* tetragonal AgInSe2(110) surface, outermost layer AgInSe2, subsurface AgInSe2: r2SCAN+rVV10 tensile surface stress averaged over directions 0.6 N/m
* TaRh2(100) surface (No. 62), outermost layer Rh, subsurface Rh and Ta: r2SCAN meta-GGA tensile surface stress averaged over directions 3.3 N/m
* RbAu(110) surface (No. 221), outermost layer RbAu, subsurface RbAu: r2SCAN meta-GGA tensile surface stress averaged over directions 0.2 N/m
* LaNi2Si(0001) surface (No. 166), outermost layer half a plane of La, subsurface Ni: r2SCAN meta-GGA tensile surface stress averaged over directions 0.3 N/m
* Ti3VC3(010) surface (No. 63), outermost layer V, subsurface Ti2C3: r2SCAN meta-GGA tensile surface stress averaged over directions 1.9 N/m
* BaAg2BiP(112) surface (No. 129), outermost layer P, subsurface Ag: r2SCAN+rVV10 tensile surface stress averaged over directions 0.7 N/m
* Ba3Al2P4 (Pnma), (011) surface, ending in Ba over P: r2SCAN+rVV10 tensile surface stress averaged over directions 0.3 N/m
* BaTiSe3(11-20) surface (No. 194), outermost layer half a plane of Se, subsurface BaTiSe: r2SCAN+rVV10 tensile surface stress averaged over directions 0.1 N/m
* CsB9H14(100) surface (No. 2), outermost layer H (out of BH), subsurface 2 H (out of B2H5), half a plane of H, half a plane of H, B2H3 (out of B2H5), B, B (out of BH) and BH: r2SCAN meta-GGA tensile surface stress averaged over directions 0.1 N/m
* YAl3C3(10-11) surface (No. 194), outermost layer half a plane of Y, subsurface AlC: r2SCAN meta-GGA tensile surface stress averaged over directions -0.8 N/m
* Y5PtBi2 (Pnma), (100) surface, ending in Y over Y and 2 Bi: r2SCAN+rVV10 tensile surface stress averaged over directions 0.2 N/m
* CsHg (P-1), (010) surface, ending in Hg over Cs: r2SCAN meta-GGA tensile surface stress averaged over directions 0.1 N/m
* Ba4InO (Cmcm), (100) surface, ending in Ba4InO over Ba4InO: r2SCAN+rVV10 tensile surface stress averaged over directions 0.6 N/m
* Th2Ag(211) surface (No. 140), outermost layer Ag, subsurface Th: r2SCAN meta-GGA tensile surface stress averaged over directions 1.1 N/m
* rock-salt LaSb(110) surface (No. 225), outermost layer LaSb, subsurface LaSb: r2SCAN+rVV10 tensile surface stress averaged over directions 0.8 N/m
* LaSeCl(001) surface (No. 62), outermost layer Cl, subsurface La: r2SCAN+rVV10 tensile surface stress averaged over directions 0.8 N/m